Q: What does r2SCAN on r2SCAN+rVV10 geometries give for a surface Ge atom (bonded to 2 O and 3 Ge; 1.6 Å below the adsorbate-free surface's top heavy atom) beside reacted InMe3 (split into C2H6In (on O) and CH3 (on Ge)) on Ge(100)-(2×1), with one OH and one H on each dimer, and every OH on the same side of the row (coverage 0.78 per nm²) (remark: other products may be lower)?
A: The atoms-in-molecules (AIM) charge on Ge in the ground state is 0.86 e and the q_Bader(Ge) with the core hole (hole charge included) is 0.65 e.

Task: estimate the r²SCAN result for a Ge dopant on a Si site in WSi2 (I4/mmm).
Answer: partial charge on germanium from Bader analysis -0.19 e, atomic magnetic moment of germanium 0 Bohr magnetons, relaxation volume 2.4 Å3, minimum Ge-Si distance 2.61 angstrom and minimum Ge-W distance 2.62 angstrom

Task: estimate the r²SCAN result for the complex formed by a Ge dopant on a Si site and a P dopant on a Si site in 4H-SiC (P63mc) (4H polytype, charge +1, on the Si site with 4 C at 1.89 to 1.90 Å and the Si site with 4 C at 1.88 to 1.89 Å, atom: Ge with 4 C at 1.95 to 1.99 Å, part of the defect).
Answer: QTAIM atomic charge of Ge in the ground state 1.50 e

Q: What does r²SCAN give for a Ge dopant on a N site in Ta2N (P-31m) (lowest-energy inequivalent site)?
A: The partial charge on germanium from Bader analysis is -1.44 e, the atomic magnetic moment of germanium is 0 Bohr magnetons, the relaxation volume is 16.4 Å3 and the minimum Ge-Ta distance is 2.40 angstrom.

Q: What does r²SCAN give for the complex formed by a Ge dopant on a La site and a Si dopant on a La site in A-type La2O3 (charge 0, atom: Ge with 3 O at 1.90 to 2.11 Å, part of the defect)?
A: The QTAIM atomic charge of Ge in the ground state is 1.24 e.

Task: estimate the r²SCAN result for migration of the Ge interstitial in RhSi (Pnma) (lattice parameters b < a < c).
Answer: Bader charge on Ge at the saddle point -0.01 e, transition-state germanium magnetic moment 0 Bohr magnetons, defect relaxation volume in the saddle-point configuration 19.4 Å3, shortest Ge–Si separation in the transition-state geometry 2.30 angstrom and shortest Ge–Rh separation in the transition-state geometry 2.38 angstrom